Compound	Case	Functional	Remark	Lower limit of log₁₀[r_uptake(bare Ge)/r_uptake(SiO2)] at 500 °C
Ge(100) (bare, buckled dimers, p(2×2)) vs. SiO2 (amorphous, 4.1 OH nm⁻²)	initial uptake of SiHCl3 with no inhibitor, p_precursor = 10 Pa	transition-state theory on optB88-vdW//r2SCAN+rVV10 (no better than guessing on published processes)	r2SCAN+rVV10 missed its lab check on sticking probabilities; first steps on ideal surfaces, not a film's selectivity; one patch of a glass that a learned potential made; the limits are for a further step that takes 1 s or no time; the slab has a lower form; this approach missed its lab check on selectivity; uptake on SiO2 may be too low	-0.3